Computed values

crystal & case & theory & Si–Co bond length [Å] & minimum bond distance r$_{min}$(Si–Si) [Å] & Si-Si bond length (max) [Å] & bond length between surface Si and adsorbate C [Å] \\
\hline
clean CoSi$_{2}$(111) surface with Si–Co–Si trilayer termination & surface Si atom (bonded to 3 Co and 3 Si, and to C of the adsorbate; level with the adsorbate-free surface's top heavy atom) beside intact adsorbed CH3, at a coverage of 0.91/nm² & r2SCAN+rVV10 & 2.32 & 2.58 & 2.59 & 1.89 \\